Formula, System, Theory, Remark, Initial-state O 1s core-level binding energy shift relative to the O average in the defect-free film [eV], "ΔEB(O 1s, initial state) with respect to the same site in the defect-free cell [eV]"
amorphous InGaZnO4 (cooled at 3 K/ps), "O atom (bonded to 1 In, 1 Ga and 1 Zn; 2.54 Å from the defect) at interstitial H (charge -1; as H on metal; nearest metals Zn at 1.7 Å, In at 1.8 Å, In at 2.8 Å, Ga at 3.3 Å and Zn at 3.5 Å)", r2SCAN, "not checked against measurements; a learned potential made the glass; usually not the lowest form at this charge; without the cell's charged background, about 0.2 eV higher per unit of positive charge; with the core hole its sign may differ", 0.25, -0.05